Compound; System; Functional; Remark; Result
the gas-phase oxidative addition Ru(CH2CHCH2)2 + H2 → RuH2(CH2CHCH2)2; -; PBE0-D3(BJ)//ωB97X-D3(BJ); the same calculation in ωB97M-V missed its lab check on transition metals' reaction enthalpies; reaction enthalpy ΔH_r (298 K) -99.1 kJ/mol
gas-phase reaction Si(CH3)3(OCH3) + SiH(OSiH3)3 → Si(CH3)3(Si(OSiH3)3) + CH3OH; "second reactant: a molecular model of a hydride; surface modeled: silica"; PW6B95-D3(BJ)//ωB97X-D3(BJ); not checked against measurements; reaction enthalpy ΔH_r (298 K) 114.3 kJ/mol
gas-phase reaction cyclo[C(CH(CH3)2)CH2CH2C(CH3)CHCH] → cyclo[C(CH3)CH2CH2C(CHCH3)CHCH] + CH3; -; PBE0-D3(BJ); -; "heat of reaction, ΔH, at 298 K 265.1 kJ/mol; reaction entropy change, ΔS_r, at 298 K and 1 bar 180 J/(mol K)"
gas-phase reaction CH3C(CH2)OH → CH2CCH2 + H2O; -; ωB97M(2)//PBE0-D3(BJ); not checked against measurements; heat of reaction, ΔH, at 298 K 123.2 kJ/mol